Simulation summary

Within GGA-PBE, a Ca_i^{×} center in Ca6MnN5 in P63/mcm, no. 193 (24-atom supercell, elemental reference states) (remark: doubtful: it includes the strain energy of another functional's geometry) is found to have a formation energy of 3.12 eV.
Within PET-MAD-S 1.6 (machine-learned potential), the hexagonal CdTe (10-10) surface (12.1 Å thick film) is found to have a surface energy of 0.25 J/m².